Computed values

Within r2SCAN+rVV10, Al₄BeSb₄Te₄Zn₃ (Pm) is found to have a cell volume per atom of 28 Å3/atom.
tungsten arsenide (WAs₂) (C2/m) (NM calculation) was studied in HSE, where its formation enthalpy equals -0.1 eV per atom.
barium yttrium telluride (BaY₃Te₄) (P6₃mc) was studied in r2SCAN+rVV10, where its cell volume per atom equals 32 Å3/atom.
The (001) surface of Pd2Cu11Zn7 (I4/mmm) (another cut) was studied in r²SCAN, where its surface energy per unit area equals 1.5 J/m^2.
Within r²SCAN, ScTiGaAl5 (P4/mmm) is found to have a cell volume per atom of 16 Å3/atom.
Ag₂HgSe₂SiTe₂ (C2) was studied in r2SCAN+rVV10, where its calculated band gap equals 0.6 eV.
Within Meep, on r2SCAN+rVV10, Bi₃Ir₄S₃Sb₂ (R3) is found to have an ER of the wire-grid polarizer (WGP) at 248 nm of 34.5 dB and a TM transmittance of the wire-grid polarizer at 248 nm of 46 %.
Within r²SCAN, lutetium zirconium nitride (Lu₃ZrN₄) (Pm3̄m) is found to have a cell volume per atom of 13 Å3/atom.
As measured, V5Si3 (I4/mcm) has a shear modulus of 101 GPa and a Young's modulus of 257 GPa (D8m). vanadium silicide (V₅Si₃) (I4/mcm) was studied in r²SCAN, where its shear modulus G equals 130 GPa and its E-modulus equals 323 GPa.
sodium lithium copper oxide (NaLiCu₂O₄) (P2/m) was studied in r2SCAN+U, where its formation enthalpy equals -1.2 eV per atom.
Zr5Zn3 (Im-3m) was studied in r²SCAN, where its cell volume per atom equals 19 Å3/atom.
CaMgAl4C4 (P2/m) (wavelength: 405, thickness: 400, diameter: 20, bias: 0.8, gap: HSE06, bands: semilocal, shift: -0.2) was studied in HSE06, with a shift set by hand (remark: with an input set by hand), where its calculated photodiode Eg equals 1.83 eV.
Al₂SSi (I4̄2d) (temperature: 300) was studied in r²SCAN, where its lattice thermal conductivity along the most conductive direction at room temperature (BTE, r2SCAN) equals 24.15 W m-1 K-1, its isotropic average of the lattice thermal conductivity tensor at room temperature without isotopic disorder (phonon Boltzmann equation, r2SCAN meta-GGA) equals 24.20 W m-1 K-1, its fractional four-phonon contribution to the inverse lifetime of heat-carrying phonons at room temperature from Boltzmann transport theory at the r2SCAN level equals 7.8 %, its phonon mean free path at which the normalized cumulative κL reaches 0.5 (BTE with r2SCAN, T = 300 K) equals 110.1 nm, its r2SCAN phonon thermal conductivity in the a direction at room temperature from Boltzmann transport theory equals 24.15 W m-1 K-1 and its BTE-calculated b-direction phonon thermal conductivity κph at room temperature in r2SCAN equals 24.15 W m-1 K-1.
Within r²SCAN, calcium lanthanum silicide (Ca₃LaSi₈) (P3̄m1) is found to have a shear modulus G of 35 GPa and an E-modulus of 90 GPa.
Within r2SCAN+rVV10, a (001)-oriented surface of GeSi₁₃Ta₃W₄ (I4mm) is found to have a surface energy per unit area of 2.1 J/m^2.
AlLi₂Nb₂O₁₀V (I4/m) was studied in r²SCAN, where its clamped-ion dielectric permittivity ε(∞) equals 4.60, its lowest optical phonon frequency equals -79 cm-1, its highest Γ-point phonon frequency including LO–TO splitting equals 1060 cm-1, its refractive index for light polarised along the slowest principal axis equals 2.22 and its max. principal BEC of Nb equals 9.86 e.
CdK₂SiTe₄ (I4̄2m) was studied in r2SCANh (remark: without LO-TO splitting), where its maximum zone-center phonon frequency (no LO-TO splitting) equals 351 cm-1.
Within GGA-PBEsol, Cu3Ge (I4/mmm) is found to have a calculated band gap of 0.0 eV.
titanium beryllium carbide (TiBeC) (P6₃/mmc) was studied in r²SCAN, where its cell volume per atom equals 9 Å3/atom.
Within the Bethe-Salpeter equation (on r2SCAN's bands), BaO₆TeTi (Pmc2₁) is found to have a BSE-calculated electron–hole binding energy of the lowest-lying spin-singlet exciton of 0.569 eV, an energy of the first bright exciton relative to the lowest singlet exciton of 391 meV, an energy difference ΔE between the first non-dark singlet state and the lowest singlet state of 30 meV, a total oscillator strength density of the lowest-lying bright exciton of 0.77 per nm³, a lowest bright exciton oscillator strength for optimally polarised light of 2.3 per nm³ and an exciton singlet–triplet splitting of 27.2 meV.
Be5Te4S (I-4) was studied in r2SCAN+rVV10, where its total magnetic moment per atom equals 0.0 μB/atom.
Within r²SCAN, the Ca-Mg-Ag compound CaMgAg₄ (F4̄3m) is found to have an electrical resistivity of a square nanowire 8 nm wide at room temperature (r2SCAN) of 26.4 μΩ cm.
Within r2SCAN+rVV10, the (12-32) surface of Sn2SbAs3 (P-3m1) is found to have a work function Φ of 4.4 eV.
Within r²SCAN, the Li-Pd compound Li₂Pd (P6/mmm) is found to have a theoretical density of 4.82 g/cm³, a cohesive energy of the solid of 2.76 eV per atom and a DOS at EF of 0.226 per eV per atom.
Nb2O3F3 (C2/c) was studied in r²SCAN, where its bulk elastic modulus equals 146 GPa.
Within r2SCAN, from the optical spectrum, Cu₁₁GeS₁₅Zn₃ (Cm) (wavelength: 555, thickness: 200) is found to have a free-carrier plasma energy of 2.37 eV.
rhodium boride (Rh₂B) (P6₃/mmc) was studied in r²SCAN, where its calculated band gap equals 0.0 eV.
Within r²SCAN, LiMgN₄ScW (Pc) is found to have a total (electronic + ionic) dielectric constant of 13.
the V-Mo compound V₄Mo₃ (R3̄) was studied in r²SCAN, where its bulk elastic modulus equals 227 GPa.
Within r²SCAN, a (010)-oriented surface of As₄Sc₅Te (Immm) is found to have a work function Φ of 3.8 eV.
Within an optimally tuned hybrid (PBE-based), rubidium platinum arsenide (Rb₂PtAs₂) (Cmcm) is found to have a tuned short-range Hartree–Fock exchange fraction of 18.9 % and a WF spread Ω for the orbital used to tune the hybrid of 1.44 Å².
Within r²SCAN, Y4NiN3 (Cmcm) is found to have a formation enthalpy of -1.5 eV per atom.